DFT results

trigonal Mo4S5Se3 in P3m1 was studied in PBEsol+DMFT, where its maximum long-time d-shell magnetic moment in the paramagnetic phase equals 0.077 μB and its maximum instantaneous local moment of a d shell equals 1.759 μB. TiTaW2 in Pmmm was studied in PBEsol+DMFT, where its maximum long-time d-shell magnetic moment in the paramagnetic phase equals 0.193 μB, its maximum instantaneous local moment of a d shell equals 1.606 μB and its m*/m_band equals 1.074. Within PBEsol+DMFT, tetragonal ruthenium aluminide in I4_1/amd is found to have a maximum long-time d-shell magnetic moment in the paramagnetic phase of 0.191 μB, a maximum instantaneous local moment of a d shell of 1.470 μB and a m*/m_band of 1.238. Within PBEsol+DMFT, cubic InRhNbLi in F-43m is found to have a maximum long-time d-shell magnetic moment in the paramagnetic phase of 0.052 μB and a maximum instantaneous local moment of a d shell of 1.771 μB. Within PBEsol+DMFT, tetragonal TiAg4S4 in I-42m is found to have a maximum long-time d-shell magnetic moment in the paramagnetic phase of 0.029 μB and a maximum instantaneous local moment of a d shell of 1.501 μB. Within PBEsol+DMFT, rhombohedral rhodium aluminide in R-3m is found to have a maximum long-time d-shell magnetic moment in the paramagnetic phase of 0.028 μB, a maximum instantaneous local moment of a d shell of 1.120 μB and a m*/m_band of 1.069. orthorhombic Fe6Ta3ZrHf2 in Cmmm was studied in PBEsol+DMFT, where its maximum long-time d-shell magnetic moment in the paramagnetic phase equals 0.593 μB, its maximum instantaneous local moment of a d shell equals 1.777 μB and its m*/m_band equals 1.847. Within PBEsol+DMFT, CrB-type niobium monoboride is found to have a maximum long-time d-shell magnetic moment in the paramagnetic phase of 0.056 μB, a maximum instantaneous local moment of a d shell of 1.683 μB and a m*/m_band of 1.068. Within PBEsol+DMFT, tetragonal La2Pd2PBiO2 in P4mm (under 5 GPa pressure) is found to have a maximum long-time d-shell magnetic moment in the paramagnetic phase of 0.011 μB, a maximum instantaneous local moment of a d shell of 0.762 μB and a m*/m_band of 1.016. Within PBEsol+DMFT, cubic NiTaSi in F-43m ((001) biaxial strain, ε = -2%) is found to have a maximum long-time d-shell magnetic moment in the paramagnetic phase of 0.046 μB, a maximum instantaneous local moment of a d shell of 1.032 μB and a m*/m_band of 1.055. tetragonal CuIr2Pt in P4/mmm was studied in PBEsol+DMFT, where its maximum long-time d-shell magnetic moment in the paramagnetic phase equals 0.008 μB, its maximum instantaneous local moment of a d shell equals 0.421 μB and its m*/m_band equals 1.002. tetragonal GaNi8 in I4/mmm was studied in PBEsol+DMFT, where its maximum long-time d-shell magnetic moment in the paramagnetic phase equals 0.250 μB, its maximum instantaneous local moment of a d shell equals 1.030 μB and its m*/m_band equals 2.012. Within PBEsol+DMFT, orthorhombic Hg3CdRh2 in Cmmm (-3% axial strain in the [010] direction) is found to have a maximum long-time d-shell magnetic moment in the paramagnetic phase of 0.057 μB, a maximum instantaneous local moment of a d shell of 1.065 μB and a m*/m_band of 1.141. Within PBEsol+DMFT, C16 NiZr2 is found to have a maximum long-time d-shell magnetic moment in the paramagnetic phase of 0.044 μB, a maximum instantaneous local moment of a d shell of 1.039 μB and a m*/m_band of 1.049. Within PBEsol+DMFT, tetragonal manganese aluminum in P4/mmm (under 15 GPa pressure) is found to have a maximum long-time d-shell magnetic moment in the paramagnetic phase of 1.677 μB, a maximum instantaneous local moment of a d shell of 2.389 μB and a m*/m_band of 3.601. tetragonal TaRhO4 in I4_1md was studied in PBEsol+DMFT, where its maximum long-time d-shell magnetic moment in the paramagnetic phase equals 0.046 μB. Within PBEsol+DMFT, cubic Al4NiCo3 in Im-3m is found to have a maximum long-time d-shell magnetic moment in the paramagnetic phase of 0.248 μB, a maximum instantaneous local moment of a d shell of 1.330 μB and a m*/m_band of 1.490. TiMoGe2Si2 in Amm2 was studied in PBEsol+DMFT, where its maximum long-time d-shell magnetic moment in the paramagnetic phase equals 0.141 μB, its maximum instantaneous local moment of a d shell equals 1.732 μB and its m*/m_band equals 1.101. orthorhombic Rh5Ti in Cmmm (-2% axial strain in the [001] direction) was studied in PBEsol+DMFT, where its maximum long-time d-shell magnetic moment in the paramagnetic phase equals 0.116 μB, its maximum instantaneous local moment of a d shell equals 1.546 μB and its m*/m_band equals 1.188. CrCoGe in P63/mmc was studied in PBEsol+DMFT, where its maximum long-time d-shell magnetic moment in the paramagnetic phase equals 2.921 μB and its maximum instantaneous local moment of a d shell equals 3.304 μB. tetragonal PdTa in P4/mmm was studied in PBEsol+DMFT, where its maximum long-time d-shell magnetic moment in the paramagnetic phase equals 0.000 μB, its maximum instantaneous local moment of a d shell equals 0.825 μB and its m*/m_band equals 1.012. Within PBEsol+DMFT, MgVGe in P4/nmm (at 4 GPa) is found to have a maximum long-time d-shell magnetic moment in the paramagnetic phase of 0.257 μB, a maximum instantaneous local moment of a d shell of 1.906 μB and a m*/m_band of 1.324. Within PBEsol+DMFT, Ti3Ga in P63/mmc (on the lattice of Ti3Sn) is found to have a maximum long-time d-shell magnetic moment in the paramagnetic phase of 0.215 μB, a maximum instantaneous local moment of a d shell of 1.679 μB and a m*/m_band of 1.281. Within PBEsol+DMFT, tetragonal AlRh2Mg in P4/mmm is found to have a maximum long-time d-shell magnetic moment in the paramagnetic phase of 0.020 μB, a maximum instantaneous local moment of a d shell of 1.063 μB and a m*/m_band of 1.090. Within PBEsol+DMFT, CoB in Pnma is found to have a maximum long-time d-shell magnetic moment in the paramagnetic phase of 0.031 μB, a maximum instantaneous local moment of a d shell of 1.404 μB and a m*/m_band of 1.287. Within PBEsol+DMFT, orthorhombic Mn2SiSe4 in Cmmm is found to have a maximum long-time d-shell magnetic moment in the paramagnetic phase of 4.370 μB and a maximum instantaneous local moment of a d shell of 4.423 μB. Cr2P2O7 in C2/m was studied in PBEsol+DMFT (remark: not the ground state), where its maximum long-time d-shell magnetic moment in the paramagnetic phase equals 3.919 μB and its maximum instantaneous local moment of a d shell equals 3.963 μB. trigonal WHfCrN3 in P3m1 was studied in PBEsol+DMFT, where its maximum long-time d-shell magnetic moment in the paramagnetic phase equals 0.838 μB, its maximum instantaneous local moment of a d shell equals 2.104 μB and its m*/m_band equals 1.711. tetragonal Ni3Sb in I4/mmm was studied in PBEsol+DMFT, where its maximum long-time d-shell magnetic moment in the paramagnetic phase equals 0.095 μB, its maximum instantaneous local moment of a d shell equals 0.966 μB and its m*/m_band equals 1.467. tetragonal CoNiTa4 in I422 (+0.5% axial strain in the [001] direction) was studied in PBEsol+DMFT, where its maximum long-time d-shell magnetic moment in the paramagnetic phase equals 0.073 μB, its maximum instantaneous local moment of a d shell equals 1.442 μB and its m*/m_band equals 1.056. Within PBEsol+DMFT, tetragonal CuCo2MnN in P4/mmm is found to have a maximum long-time d-shell magnetic moment in the paramagnetic phase of 3.295 μB and a maximum instantaneous local moment of a d shell of 3.507 μB. V4Pt in R-3m was studied in PBEsol+DMFT, where its maximum long-time d-shell magnetic moment in the paramagnetic phase equals 0.289 μB, its maximum instantaneous local moment of a d shell equals 1.911 μB and its m*/m_band equals 1.303.